Computed values

Task: estimate the HSE result for a NbCu<sub>2</sub>(11-20) slab [P6/mmm] (t<sub>film</sub> = 8.5 Å).
Answer: electronic density of states near the Fermi level (within about 0.2 eV) 0.614 states/eV per atom

Task: estimate the GGA-PBEsol result for an Y<sub>2</sub>AuAg<sub>3</sub>(110) slab [P4mm] (t<sub>film</sub> = 10.4 Å) (remark: doubtful).
Answer: electronic density of states near the Fermi level (within about 0.2 eV) 0.584 states/eV per atom

Q: What does r²SCAN give for the (10-10) surface of TaNiGa [P-62m] (16.3 Å film)?
A: The electronic density of states near the Fermi level (within about 0.2 eV) is 0.650 states/eV per atom.

Q: What does r²SCAN give for a Mg<sub>3</sub>PtPd(110) slab [Cmcm] (t<sub>film</sub> = 8.8 Å)?
A: The electronic density of states near the Fermi level (within about 0.2 eV) is 0.315 states/eV per atom.

Task: estimate the LDA result for BaCaSb [P4/nmm].
Answer: electronic density of states near the Fermi level (within about 0.2 eV) 1.489 states/eV per atom

Q: What does HSE give for Cu<sub>2</sub>Al [P-3m1]?
A: The electronic density of states near the Fermi level (within about 0.2 eV) is 0.182 states/eV per atom.

Task: estimate the AM05 result for RhPt<sub>4</sub> [R-3m].
Answer: electronic density of states near the Fermi level (within about 0.2 eV) 1.834 states/eV per atom

Task: estimate the GGA-PBEsol result for a HfCu<sub>2</sub>(11-20) slab [P6/mmm] (t<sub>film</sub> = 12.7 Å).
Answer: electronic density of states near the Fermi level (within about 0.2 eV) 0.690 states/eV per atom

Q: What does MS-B86bl give for a TaPd<sub>2</sub>Au<sub>6</sub>(001) slab [C2/m] (t<sub>film</sub> = 12.2 Å) (remark: doubtful)?
A: The electronic density of states near the Fermi level (within about 0.2 eV) is 0.591 states/eV per atom.

Task: estimate the HISS+SOC result for the (100) surface of VHfTaC3 [I4mm] (6.3 Å film).
Answer: electronic density of states near the Fermi level (within about 0.2 eV) 0.353 states/eV per atom

Task: estimate the HISS result for NbRuCo [P63/mmc].
Answer: electronic density of states near the Fermi level (within about 0.2 eV) 0.417 states/eV per atom

Task: estimate the HISS result for the (010) surface of IrPtGe2 [P21/m] (3.7 Å film).
Answer: electronic density of states near the Fermi level (within about 0.2 eV) 0.438 states/eV per atom

Task: estimate the GGA-PBEsol result for SrLa<sub>4</sub>Se<sub>5</sub> [I4/mmm].
Answer: electronic density of states near the Fermi level (within about 0.2 eV) 0.523 states/eV per atom

Q: What does r2SCAN+SOC give for a ScHfZn<sub>2</sub>(110) slab [Fm-3m] (t<sub>film</sub> = 4.6 Å)?
A: The electronic density of states near the Fermi level (within about 0.2 eV) is 1.188 states/eV per atom.

Q: What does r²SCAN give for a LuAgSn(11-20) slab [P6<sub>3</sub>mc] (t<sub>film</sub> = 9.2 Å)?
A: The electronic density of states near the Fermi level (within about 0.2 eV) is 0.183 states/eV per atom.

Q: What does vdW-DF3-opt1 give for TiRhGe [P6<sub>3</sub>/mmc]?
A: The electronic density of states near the Fermi level (within about 0.2 eV) is 0.640 states/eV per atom.

Q: What does rev-vdW-DF2 give for the (11-20) surface of Sc2SbTe [R3m] (8.1 Å film)?
A: The electronic density of states near the Fermi level (within about 0.2 eV) is 0.746 states/eV per atom.

Task: estimate the HSE result for a film with its surfaces parallel to the (0001) planes of Mg<sub>4</sub>IrCu<sub>2</sub> (~14 Å thick, indexed on the ordered crystal's axes).
Answer: electronic density of states near the Fermi level (within about 0.2 eV) 0.493 states/eV per atom

Task: estimate the LDA result for a Pt<sub>3</sub>Te<sub>2</sub>(10-11) slab [R32] (t<sub>film</sub> = 14.1 Å).
Answer: electronic density of states near the Fermi level (within about 0.2 eV) 0.428 states/eV per atom

Task: estimate the GGA-PBEsol result for a NiAgCu<sub>4</sub>Al<sub>2</sub>(11-20) slab [R3m] (t<sub>film</sub> = 10.3 Å) (remark: doubtful).
Answer: electronic density of states near the Fermi level (within about 0.2 eV) 0.406 states/eV per atom

Q: What does r2SCAN+rVV10 give for the (010) surface of Zr2CoGe2 [C2/m] (5.9 Å film)?
A: The electronic density of states near the Fermi level (within about 0.2 eV) is 0.969 states/eV per atom.

Task: estimate the r²SCAN result for a Pt<sub>7</sub>Ag<sub>2</sub>(0001) slab [P-31m] (t<sub>film</sub> = 20.7 Å).
Answer: electronic density of states near the Fermi level (within about 0.2 eV) 1.033 states/eV per atom

Task: estimate the HSE03 result for a Co<sub>2</sub>CuSn<sub>4</sub>(10-11) slab [R-3m] (t<sub>film</sub> = 10.5 Å).
Answer: electronic density of states near the Fermi level (within about 0.2 eV) 0.629 states/eV per atom

Task: estimate the SG4 result for an In<sub>3</sub>Ga<sub>4</sub>Ge<sub>2</sub>(10-10) slab [P-62m] (t<sub>film</sub> = 18.8 Å).
Answer: electronic density of states near the Fermi level (within about 0.2 eV) 0.425 states/eV per atom

Q: What does r²SCAN give for Ti2NbMoC4 [R-3m]?
A: The electronic density of states near the Fermi level (within about 0.2 eV) is 0.369 states/eV per atom.

Task: estimate the mBEEF result for a Zr<sub>3</sub>Ru<sub>2</sub>Si<sub>4</sub>(010) slab [C2/m] (t<sub>film</sub> = 8.0 Å).
Answer: electronic density of states near the Fermi level (within about 0.2 eV) 0.638 states/eV per atom

Task: estimate the r2SCAN-L result for Ta<sub>3</sub>MnRu<sub>2</sub> [P4/mmm].
Answer: electronic density of states near the Fermi level (within about 0.2 eV) 0.833 states/eV per atom

Task: estimate the vdW-DF-cx result for a TiPt<sub>4</sub>(001) slab [Imma] (t<sub>film</sub> = 14.0 Å).
Answer: electronic density of states near the Fermi level (within about 0.2 eV) 0.840 states/eV per atom

Task: estimate the r²SCAN result for a TiTaNb<sub>2</sub>N<sub>4</sub>(110) slab [P4mm] (t<sub>film</sub> = 4.3 Å).
Answer: electronic density of states near the Fermi level (within about 0.2 eV) 0.596 states/eV per atom

Task: estimate the LDA result for CaPb [P4/mmm].
Answer: electronic density of states near the Fermi level (within about 0.2 eV) 0.397 states/eV per atom

Task: estimate the GGA-PBEsol result for a LaRhAgGa<sub>2</sub>(100) slab [P4/nmm] (t<sub>film</sub> = 4.3 Å).
Answer: electronic density of states near the Fermi level (within about 0.2 eV) 0.543 states/eV per atom

Task: estimate the HSE result for a Ti<sub>4</sub>Pd(101) slab [I4/mmm] (t<sub>film</sub> = 9.1 Å).
Answer: electronic density of states near the Fermi level (within about 0.2 eV) 0.794 states/eV per atom